DFT results

Compound & Case & Functional & Remark & Infrared intensity per cell for polarization perpendicular to the surface [km/mol] \\
\hline
α-cristobalite SiO2(101) with 4.9 single silanols per nm² & band of the bend of OH bonded to La and Si (mixed with the bend of OH bonded to Si; Si-O stretch of OH bonded to Si; one mode per cell) at the reacting site before the step La-O-H* + HfCl4 → La-O-HfCl3* + HCl (earlier: LaCp3 binds at O-H and loses Cp as CpH, then H2O replaces the grafted group's Cp with OH, releasing CpH (twice)), 1.6 nm² cell & r2SCAN+rVV10 & not checked against measurements; other bonds also changed, which the equation doesn't show & 31 \\
amorphous InGaZnO4 with 6.9 OH per nm² & band of the O-H stretch of hydrogen-bonded OH bonded to Ga and In (the lower in wavenumber of 2 such; one mode per cell) at the reacting site after the step O-H* + WF6 → O-WF5* + HF, 1.2 nm² cell & PBEsol & not checked against measurements; one small patch, and a learned potential made the glass; the product may have lower forms & 14 \\